{"compound": "non-crystalline Al2O3 carrying 7.2 OH per nm² of surface", "system": "surface Al atom (bonded to 5 O; 3.2 Å below the surface's top heavy atom; one of 3 alike)", "method": "r2SCAN+rVV10", "remark": "one small patch, and a learned potential made the glass; the surface is metastable, as it has a lower form", "min. Al-O bond distance [Å]": 1.76, "d_max(Al–O) [Å]": 2.16}